Q: What does r2SCAN+rVV10 give for a 180° (101̄0) domain wall in the R3c phase of LiTaO₃ (X-wall configuration, biaxial strain η = +2% in the plane perpendicular to the spontaneous polarization)?
A: The wall width 2ξ of a tanh profile is 2.5 Å.

Q: What does r2SCAN meta-GGA give for t-KNbO₃, 180° domain wall, (110) wall plane (ε_11 = ε_22 = -2%, P ∥ x_3) (remark: the same calculation in r2SCAN+rVV10 missed its lab check)?
A: The wall width 2ξ of a tanh profile is 2.9 Å.

Q: What does DFT (PBEsol) give for a 180° (101̄0) domain wall in the R3c phase of LiNbO₃ (X-wall configuration, biaxial strain η = +2% in the plane perpendicular to the spontaneous polarization)?
A: The wall width 2ξ of a tanh profile is 2.2 Å.

Task: estimate the r2SCAN meta-GGA result for the 180° domain wall on (100) in tetragonal PbTiO3 (remark: the same calculation in r2SCAN+rVV10 missed its lab check).
Answer: wall width 2ξ of a tanh profile 2.2 Å